Calculated properties

1. Cd4ZnSeTe4(11-20) slab [R3m], 4.5 Å thick film: LDA ionization potential (IP) 5.7 eV
2. CsSrSbBr6 [P312], neutral Br vacancy (VBr), 27-atom cell, chemical potentials of the pure elements: HSE06 (remark: doubtful: it includes the strain energy of another functional's geometry) energy of formation 2.4 eV
3. La3BiIn4O12 [Pm]: LDA formation energy from the elements -2.4 eV/atom
4. Cs2SrMnBr6(10-10) slab [P-3m1], 20.0 Å thick film: SOGGA ionization potential (IP) 4.8 eV
5. GeHfO3 [R3m], (11-20) surface, 5.8 Å film: r2SCAN+D3(BJ) specific surface energy 0.9 J/m²
6. Ba2Sr4N3H3 [C2/m]: PET-OMAD-S (machine-learned potential) bulk elastic modulus 31 GPa
7. Y3CuGeSe7 [P63], substitutional Sn impurity at the Ge site (SnGe), 1-in-4 replacement: HSE06 calculated largest gap near EF 2.050 eV, calculated energy gap between occupied and unoccupied states 2.050 eV
8. Sc3Cu6Ga5 [C2/m], neutral Ga-on-Sc antisite defect (GaSc) (17-fold site), 28-atom cell, chemical potentials of the pure elements: PET-OMAD-S (machine-learned potential) energy of formation 2.4 eV
9. CaRuBN(100) slab [P4/nmm], 7.1 Å thick film: HSE06 calculated electronic band gap 0.0 eV
10. PdRuF6(10-10) slab [R-3], 7.2 Å thick film: optB88-vdW net magnetic moment μ 0.2 μB per atom
11. SnSi3Ge4 [Fmm2], neutral Sn vacancy (VSn), 32-atom cell, chemical potentials of the pure elements: r2SCAN energy of formation 2.9 eV
12. Yb2Au3Sn2 [C2/m]: r2SCAN (remark: doubtful: the average over energy may be far from the value at the Fermi level itself, and can even change the other way) D(E) averaged from about 0.4 eV below to about 0.4 eV above EF 3.837 states/eV per atom
13. HfTa3 [P4/mmm]: HSE06 D(E) averaged from about 0.4 eV below to about 0.4 eV above EF 1.212 states/eV per atom, arithmetic mean of the Voigt and Reuss shear moduli 45.07 GPa, E_VRH 124.4 GPa, alloy formation energy referenced to the Im-3m phases of tantalum and hafnium 92.04 meV atom⁻¹, νH 0.380, longitudinal sound velocity vl (polycrystalline) 3.838 km/s
14. K2Pd3Te4(001) slab [Fmmm], 13.5 Å thick film: HISS calculated electronic band gap 1.2 eV
15. CaRu2O6 [P-31m], neutral O vacancy (VO), 27-atom cell, chemical potentials of the pure elements: r2SCAN (remark: doubtful: the cells may be in different spin or electronic states, so their differences needn't come from the stated change) energy of formation 1.3 eV
16. AgAlSe2(10-10) slab [R-3m], 4.3 Å thick film: r2SCAN (remark: doubtful) work function φ 5.4 eV